{"compound": "Ti6Fe2Co3Ir", "space_group": "I4mm, no. 107", "system": "under biaxial strain of -3% in the (110) plane", "method": "r2SCAN meta-GGA", "density of states within about 0.4 eV of the Fermi level [states/eV per atom]": 0.565, "spin polarisation near the Fermi level [%]": 54.37, "largest spin moment on one atom [μB]": 1.429}
{"compound": "LaMn3O4", "space_group": "Pm-3n, no. 223", "method": "HSE06 hybrid DFT", "density of states within about 0.4 eV of the Fermi level [states/eV per atom]": 0.134, "spin polarisation near the Fermi level [%]": -71.41, "shear modulus (Hill average) [GPa]": 36.34, "Young's modulus (Hill average) [GPa]": 100.3, "elastic constant C11 [GPa]": 260.9, "elastic constant C12 [GPa]": 77.71}
{"compound": "Ti13Fe3", "space_group": "Amm2, no. 38", "method": "GGA-PBEsol", "remark": "doubtful: the cells may differ in a second way, such as a distortion that only some of them made, so their differences needn't come from the stated change", "density of states within about 0.4 eV of the Fermi level [states/eV per atom]": 1.199}
{"compound": "CoPt2", "space_group": "Immm, no. 71", "system": "↑↓↑↓ spin order", "method": "GGA-PBEsol", "density of states within about 0.4 eV of the Fermi level [states/eV per atom]": 1.337, "largest spin moment on one atom [μB]": 1.829, "energy relative to the parallel start [meV per Co atom]": 63.67}